Formula & Space group & Method & Remark & Onset of direct absorption at 1 per μm [eV] & Calculated onset above band gap [eV] & Onset of direct absorption at 10 per μm [eV] & Direct absorption at 589 nm [per μm] & Efficiency of an ideal solar cell 0.5 μm thick by direct absorption [%] \\
\hline
KMgAlBr6 & P-31c, #163 & r2SCAN+rVV10 shifted to the HSE06 gap & - & 5.12 & 0.07 & 5.44 & 0.00 & 0.0 \\
K2Ga2As2O7 & Imm2, #44 & r2SCAN shifted to the HSE06 gap & - & 4.93 & 0.17 & 5.58 & 0.00 & 0.0 \\
NaMn2CrF8 & Cmmm, #65 & r2SCAN+U shifted to the HSE06 gap & - & 4.28 & 0.34 & 4.63 & 0.00 & 0.0 \\
RbHgAlF6 & P312, #149 & r2SCAN shifted to the HSE06 gap & - & 5.71 & 0.43 & 6.68 & 0.00 & 0.0 \\
Na2MgO2 & P21/c, #14 & r2SCAN shifted to the HSE06 gap & - & 4.06 & 0.15 & 4.60 & 0.00 & 0.0 \\
BaZnBe2F8 & C2/m & r2SCAN shifted to the HSE06 gap & - & 9.27 & 0.77 & 10.20 & 0.00 & 0.0 \\
K2Am2Ti3O10 & Fmm2 & r2SCAN shifted to the HSE06 gap & - & 2.77 & 0.17 & 2.92 & 0.00 & 6.9 \\
Ti3O3N2 & Cmc21 & r2SCAN shifted to the HSE06 gap & - & 3.19 & 0.07 & 3.40 & 0.00 & 2.8 \\
C17H10Br2O4S & P-1, #2 & r2SCAN+rVV10 shifted to the HSE06 gap & - & 3.74 & 0.00 & 3.76 & 0.00 & 0.4 \\
TmYO2(CN2) & P3m1, #156 & r2SCAN shifted to the HSE06 gap & 4f levels left out & 6.02 & 0.78 & 6.32 & 0.00 & 0.0 \\
PbGe(BO3)2 & R-3, #148 & r2SCAN shifted to the HSE06 gap & - & 6.04 & 0.59 & 6.04 & 0.00 & 0.0 \\
K2NaLaBr6 & P21/c, #14 & r2SCAN+rVV10 shifted to the HSE06 gap & - & 5.85 & 0.08 & 5.93 & 0.00 & 0.0 \\
RbTl2CaCl5 & Immm, #71 & r2SCAN shifted to the HSE06 gap + SOC & - & 4.60 & 0.01 & 4.94 & 0.00 & 0.0 \\
NaTlZnCl4 & P21/m, #11 & r2SCAN+rVV10 shifted to the HSE06 gap & - & 5.43 & 0.19 & 5.64 & 0.00 & 0.0 \\
Li6MgO4 & P42/nmc & r2SCAN shifted to the HSE06 gap & - & 6.32 & 0.01 & 6.62 & 0.00 & 0.0 \\
AgAl2O2(PO4) & C2/c & r2SCAN shifted to the HSE06 gap & - & 5.27 & 0.62 & 7.23 & 0.00 & 0.0 \\
SiH3I & P21/c, #14 & r2SCAN+rVV10 shifted to the HSE06 gap & - & 5.27 & 0.17 & 5.35 & 0.00 & 0.0 \\
Ac3Al2MoO9 & P-3m1, #164 & r2SCAN+U shifted to the HSE06 gap & - & 3.60 & 0.98 & 5.82 & 0.00 & 1.3 \\
C13H11ClN2O2 & P-1 & r2SCAN+rVV10 shifted to the HSE06 gap & - & 4.24 & 0.04 & 4.28 & 0.00 & 0.0 \\
CaB2S4 & P21/c, #14 & r2SCAN shifted to the HSE06 gap & - & 4.07 & 0.19 & 4.75 & 0.00 & 0.0 \\
C6H4CdNO5P & P21/c, #14 & r2SCAN+rVV10 shifted to the HSE06 gap & - & 4.27 & 0.37 & 4.63 & 0.00 & 0.0 \\
BaNiH6 & R-3m, #166 & r2SCAN shifted to the HSE06 gap & - & 3.48 & 0.28 & 3.59 & 0.00 & 1.2 \\
RbLaO2 & R-3m & r2SCAN shifted to the HSE06 gap & - & 4.92 & 0.06 & 5.53 & 0.00 & 0.0 \\
La2SbO5F & P21/c, #14 & r2SCAN shifted to the HSE06 gap & - & 5.82 & 0.18 & 6.04 & 0.00 & 0.0 \\